1. ordered W₀.₅Mo₀.₅S₂ (space group No. 187), -1% strain applied along the [1-100] axis: PBE+D3(BJ) strain energy 1.385 meV per atom, applied uniaxial stress (σ > 0 for tension) -2.394 GPa
2. LiScN₂Cl₂ (space group No. 14): PET-MAD-S 1.6 (machine-learned potential) G_Hill 13.90 GPa, Young's modulus (Voigt–Reuss–Hill average) 37.55 GPa